compound & space group & method & N(E) within ~0.2 eV of EF [states/eV per atom] \\
\hline
cubic ZrGa6 & #225 & DFT-r2SCAN & 0.432 \\